We ran DFT (PBEsol) on Al₂PN (space group #8) and found that its incompressibility is 130 GPa.